First-principles data

Task: estimate the r2SCAN result for interstitial F at the (101) twin boundary in MnP-type NiSi (one solute atom per 1.01 nm²) (remark: not checked against measurements).
Answer: segregation energy for the energetically preferred site, interstitial solute in bulk NiSi as reference (negative = stable segregation) -2.00 eV